First-principles data

Q: What does DFT-r2SCAN give for one impact of a neutral 25 eV Ar atom on α-cristobalite SiO2(101) with 4.9 single silanols per nm², after adding 4.9 HCl per nm² (incident along the normal, aimed at a point 0.1 Å from the highest Si atom, on a line that passes 1.42 Å from Cl 2.3 Å above the top and 0.07 Å from H 0.8 Å above the top, slab at 0 K) (remark: not checked against measurements; one trajectory, not a mean)?
A: The lasting change in total energy on going from the undisturbed target and free incident particle to the relaxed target plus any departed particles at rest is 1.02 eV.

Q: What does r²SCAN+rVV10 on r²SCAN geometries give for one impact of a neutral 50 eV Ar atom on Si(100)-(2×1) with F-saturated dimers (1 F on each dimer Si) (incident at 55° from the normal, on a line that passes 1.84 Å from F 1.5 Å above the top and 1.23 Å from F 1.5 Å above the top, slab at 0 K) (remark: not checked against measurements; one trajectory, not a mean)?
A: The lasting change in total energy on going from the undisturbed target and free incident particle to the relaxed target plus any departed particles at rest is 9.41 eV.

Task: estimate the PBEsol on r²SCAN geometries result for one impact of a neutral 50 eV Kr atom on HfO2(-111) (monoclinic, clean surface) (normal incidence, impact line 0.80 Å from an O atom 1.2 Å below the top and 1.59 Å from a Hf atom 1.2 Å below the top, slab at 0 K) (remark: not checked against measurements; one trajectory, not a mean).
Answer: lasting change in total energy on going from the undisturbed target and free incident particle to the relaxed target plus any departed particles at rest 5.65 eV